Computed values

Calculations on Ga on As's site near the interface of Al2O3 on cation-terminated In0.5Ga0.5As(001) (2.6 Å into the In0.5Ga0.5As from interface 1, the upper cation-terminated (001) face of In0.5Ga0.5As against Al2O3, at a site bonded to 2 Ga + 2 In) with HSE (remark: one site in one model; one charge is only metastable; includes a wider rearrangement of the stack; not converged with the cell's size; this method missed its lab check; includes rebonding) yield an ε_vert(-1→0) − E_VBM(In₀.₅Ga₀.₅As) of 0.27 eV, an E(q = 0, geometry of q = -1) − E(q = 0, relaxed geometry) of 0.96 eV and a total mass-weighted displacement, 0/-1 of 12.6 amu^½ Å.